First-principles data

r2SCAN predicts that Ti4Mo3Rh (space group Pmmm) (remark: metallic, and in good metals electrons carry most of the heat) has a Wiedemann–Franz electronic thermal conductivity at room temperature of 24 W m⁻¹ K⁻¹, a B/G ratio of 4.70, a longitudinal sound velocity vL of 5.55 km s⁻¹, a shear wave velocity of 2.26 km s⁻¹, a mean sound speed of 2.56 km s⁻¹, a T_Debye of 306 K and a theoretical minimum κL of 0.91 W m⁻¹ K⁻¹.

r2SCAN+rVV10 gives monoclinic ScYSr₂Se₄ (space group #10) a Vzz(Y) of 0.50 ×10²¹ V/m², a quadrupole asymmetry parameter for yttrium of 0.77, a Vzz(Sc) of -0.17 ×10²¹ V/m², a quadrupole asymmetry parameter for scandium of 0.63, a magnitude of e²qQ/h at the Sc site of 0.928 MHz and a highest-frequency Sc NQR line of 0.191 MHz.

r2SCAN gives Fe4CoB2P (space group I4/mcm) a number of 3d electrons per iron atom in filled states of 6.8, a band center ε_3d − EF of occupied Fe states of -2.87 eV, a number of 3d electrons per cobalt atom in filled states of 7.8, a band center ε_3d − EF of occupied Co states of -2.69 eV, a number of 2p electrons per boron atom in filled states of 2.8 and a band center ε_2p − EF of occupied B states of -5.13 eV.

r2SCAN predicts that orthorhombic MoPa₂CaO₈ (space group #65) has a Mo–O nearest-neighbor distance of 2.02 Å, a Pa–O nearest-neighbor distance of 2.15 Å and a Ca–O nearest-neighbor distance of 2.25 Å.

r2SCAN gives tetragonal InZnPt₆ (space group #123) a spectral position of the reflectivity minimum of 700 nm and a reflectance at the dip of 57 %.

r2SCAN+rVV10 predicts that rhombohedral Ga₂HgSrCl₈ (space group #148) has an average Bader charge of Sr of 1.66 e, an average Bader charge of Hg of 0.02 e, an average Bader charge of Ga of 1.67 e and an average Bader charge of Cl of -0.63 e.

r2SCAN gives tetragonal AuPt₃Ca₂Ge₄ (space group #115) a ΔHf of -0.74 eV/atom.

r2SCAN shifted to the HSE06 gap predicts that Sr3In2N4 (space group C2/c) has a calculated blueshift of the absorption onset from the bandgap of 0.08 eV, a direct absorption onset at α = 10 μm⁻¹ of 2.93 eV, an optical absorption coefficient for vertical transitions at a wavelength of 589 nm of 4.1 per μm and a theoretical maximum power conversion efficiency of a 0.5 μm thick solar cell from direct absorption of 24.8 %.

r2SCAN gives orthorhombic Nb₅Hf (space group #65) a DOS at the Fermi level of 1.50 per eV per atom.

r2SCAN+rVV10 gives BiSb3Te6 (space group R-3m) a Vzz(Bi) of 5.58 ×10²¹ V/m², a quadrupole asymmetry parameter for bismuth of 0.00, a magnitude of e²qQ/h at the Bi site of 56.9 MHz, a highest-frequency Bi NQR line of 9.49 MHz, a Vzz(Sb) of 0.65 ×10²¹ V/m² and a quadrupole asymmetry parameter for antimony of 0.60.

r2SCAN gives orthorhombic In₂Ag₅ (space group #66) an unscreened free-carrier plasma energy ħω_p of 7.14 eV, a minimum unscreened plasma energy over polarizations of 6.73 eV, a ħω of the lowest plasmon of 7.63 eV, a plasmonic FOM (−Re ε/Im ε) at 633 nm of 1.4, a solar absorptance at zero transmittance of 17 % and a daylight transmission at 10 nm thickness of 28 %.

HSE06 predicts that triclinic C₁₆H₂₀Cl₂FeMnN₆O₂ (space group #2) has a calculated electronic band gap of 4.69 eV.

r2SCAN gives orthorhombic RuFeTi₄ (space group #38) an average Bader volume per Ti atom of 12.0 Å^3, an average Bader volume per Fe atom of 18.4 Å^3 and an average Bader volume per Ru atom of 22.4 Å^3.

Measurements on Fe0.5Ni0.5 (alloy, Fm-3m) find a saturation moment per atom of 1.56 μB (single crystal, 300 K, disordered, volume magnetization). r2SCAN predicts that cubic NiFe (space group #227) has a total magnetic moment per atom of 1.75 μB/atom.

r2SCAN+rVV10 gives RaLuCuSe3 (space group Cmcm) a Vzz(Cu) of -0.84 ×10²¹ V/m², a quadrupole asymmetry parameter for copper of 0.47, a magnitude of e²qQ/h at the Cu site of 4.48 MHz and a highest-frequency Cu NQR line of 2.32 MHz.

r2SCAN+rVV10 gives Sr2Ag3InSb4 (space group P-4m2) an Ag–Sb nearest-neighbor distance of 2.68 Å, an In–Sb nearest-neighbor distance of 2.91 Å and a Sr–Sb nearest-neighbor distance of 3.60 Å.